Computed values

## Zr2GaLu3F20 (Pmn21, no. 31)
r²SCAN results
ΔH_f: -3.98 eV atom⁻¹

## TiBaO3 (P4mm, no. 99)
PBEsol results
ΔH_f: -3.22 eV atom⁻¹
experiment: TiBaO3 (tetragonal, P4mm): formation enthalpy -1641 kJ/mol

## SbAsO4 (P21/c, no. 14)
r²SCAN results
ΔH_f: -1.32 eV atom⁻¹

## TaGe2 (Fddd, no. 70)
r²SCAN+rVV10 results
ΔH_f: -0.03 eV atom⁻¹

## PtGeTe (Pca21)
r²SCAN+rVV10 results
ΔH_f: -0.50 eV atom⁻¹

## AuBa2 (R-3m, no. 166)
r²SCAN+rVV10 results
ΔH_f: -0.51 eV atom⁻¹

## CeRb2Cl6 (Fm-3m, no. 225)
r²SCAN+rVV10 results
ΔH_f: -2.36 eV atom⁻¹

## NaN3 (P-6m2, no. 187)
r²SCAN results
ΔH_f: -0.10 eV atom⁻¹
experiment: NaN3 (R-3m): formation enthalpy 21 kJ/mol

## CaBa8Te3O18 (C2/c, no. 15)
r²SCAN results
ΔH_f: -2.53 eV atom⁻¹

## cuprite-type Pd2O
r²SCAN results
ΔH_f: -0.25 eV atom⁻¹

## Hf3C2As (P63/mmc, no. 194)
PBEsol results
ΔH_f: -1.04 eV atom⁻¹

## AcMgSnH (P4/nmm)
r²SCAN+rVV10 results
ΔH_f: -0.73 eV atom⁻¹

## Al3CoTh2 (R-3m, no. 166)
r²SCAN results
ΔH_f: -0.35 eV atom⁻¹

## Th3N4 (R-3m, no. 166)
r²SCAN+rVV10 results
ΔH_f: -1.90 eV atom⁻¹
experiment: formation enthalpy -1315 kJ/mol (298 K)

## W2O3Br4 (C2/m, no. 12)
r²SCAN results
ΔH_f: -1.39 eV atom⁻¹

## Sc2Zr2MoTc7 (Cm)
r²SCAN results
ΔH_f: -0.32 eV atom⁻¹

## ZnNi(CN)4 (P42/mmc)
r²SCAN results
ΔH_f: 0.18 eV atom⁻¹

## rhombohedral perovskite CeBaO3
r²SCAN results
ΔH_f: -3.42 eV atom⁻¹
experiment: CeBaO3 (Pnma): formation enthalpy -1686.5 kJ/mol (298.15 K, calorimetry)

## Co9Y2Li3O18 (C2/m, no. 12)
r²SCAN results
ΔH_f: -1.89 eV atom⁻¹

## Li2TlBi2 (I4mm)
r²SCAN+rVV10 results
ΔH_f: -0.27 eV atom⁻¹

## Ba2P (Pnma)
r²SCAN results
ΔH_f: -0.95 eV atom⁻¹

## WTa2 (I4/mmm, no. 139)
r²SCAN results
ΔH_f: -0.08 eV atom⁻¹

## Hf3Ba5Sb2O15 (P4/nmm, no. 129), non-spin-polarized
r²SCAN results
ΔH_f: -3.08 eV atom⁻¹

## Nb2BaK2O7 (I4/mmm, no. 139)
r²SCAN results
ΔH_f: -2.88 eV atom⁻¹